DFT results

| formula | symmetry | system | method | density of states within about 0.2 eV of the Fermi energy [states/eV per atom] |
|---|---|---|---|---|
| Po | R-3m | (10-10) surface, 9.6 Å film | N12-SX | 0.498 |